A neutral missing S atom (next to 4 Cd and 2 Mg) in ordered Mg0.5Cd0.5S0.75Te0.25 (Cmmm) (32-atom supercell) was studied in r2SCAN-L (remark: doubtful: the average over energy may be far from the value at the Fermi level itself, and can even change the other way), where its average DOS within approximately ±0.4 eV of the Fermi level equals 0.035 states/eV per atom. Within HSE06, a (001)-oriented surface of TlIO4 (I4_1/a) (slab thickness = 12.6 Å) is found to have a theoretical E_gap of 3.87 eV. Within HSE06, La2GaAlSi4 (Amm2) (remark: doubtful) is found to have a ΔE_mix vs. Amm2 La2GaAl5 and Amm2 La2GaSi5 of -8.821 meV per atom. Neutral interstitial O in LaRu (P6_3/mmc) (pure-element reservoirs, 32-atom supercell) was studied in HSE06 (remark: doubtful: it includes the strain energy of another functional's geometry), where its E_f equals -3.53 eV. Within LDA, 1T-ZrTe2 (P-3m1) is found to have an average DOS within approximately ±0.4 eV of the Fermi level of 0.351 states/eV per atom. Within OFR2, SrAl (Cmcm) is found to have an average DOS within approximately ±0.4 eV of the Fermi level of 0.740 states/eV per atom. Sn substituting for Ge in SrAuCuGe2 (I-4m2) (1 in 10) was studied in HSE06, where its average DOS within approximately ±0.4 eV of the Fermi level equals 0.273 states/eV per atom. Within SevenNet-0 (machine-learned potential), a (100)-oriented surface of ordered GaP0.2As0.8 (Imm2) (slab thickness = 4.0 Å) is found to have a surface energy γ of 0.45 J/m^2. Within PBEsol, a neutral missing Sb atom in Ag6SnSb (P4/mmm) (pure-element reservoirs, 32-atom supercell) is found to have an E_f of 1.14 eV. A neutral missing S atom (site 2 of 2) in AgS2 (P2/c) (24-atom supercell) was studied in B1WC, where its theoretical largest eigenvalue gap in the neighborhood of the Fermi level equals 1.217 eV. Within HSE06, a (010)-oriented surface of Ba2SrPd (Immm) (slab thickness = 9.1 Å) is found to have a theoretical E_gap of 0.00 eV. Within PBEsol, substitutional W on the Hf site in HfZr2Ru3 (P4/mmm) (sublattice concentration 1/4) is found to have a substitutional energy of 2.46 eV. A neutral missing In atom in Hf3InN (Cmcm) (pure-element reservoirs, 30-atom supercell) was studied in PET-OMAD-S (machine-learned potential), where its E_f equals 2.48 eV. A (11-20)-oriented surface of CaHgBr2 (R-3m) (slab thickness = 4.1 Å) was studied in PBEsol, where its surface energy γ equals 0.17 J/m^2. Within MACE-MPA-0 (machine-learned potential), BaAg2SnTe3Se (P1) is found to have a K0 of 20 GPa. The (11-20) surface of NiGeO3 (R-3) (7.4 Å film) was studied in HSE06, where its surface energy γ equals 1.48 J/m^2.